Formula	Symmetry	Method	Isochoric specific heat capacity (298 K) [J/(g K)]
Li₂P₂Th	P-3m1	r²SCAN	0.357
MnO₈Re₂	C2/m	r2SCAN+U+rVV10	0.363